DFT results

crystal & symmetry & system & functional & remark & ²⁷Al isotropic hyperfine coupling constant [MHz] & ²⁷Al anisotropic hyperfine constant b (A∥ = a + 2b) [MHz] \\
\hline
wurtzite aluminum nitride & No. 186 & Ge-on-Al substitution (Ge$_{Al}$), charge 0, spin 1/2, about Cs symmetry, nucleus: Al with 4 N at 1.86 to 1.89 Å, 3.2 Å from the atom with the most spin & DD-PBE0 on HSE06 geometries & this charge is never the stable one; the isotropic part lacks core polarization & 20.6 & 2.02 \\
corundum (aluminum oxide) & - & Si-on-Al substitution (Si$_{Al}$), charge 0, spin 1/2, about C3 symmetry, nucleus: Al with 6 O at 1.85 to 1.97 Å, 3.14 Å from the atom with the most spin, mean of 3 alike & DD-PBE0 on HSE06 geometries & this charge is never the stable one; the isotropic part lacks core polarization & 6.03 & 0.56 \\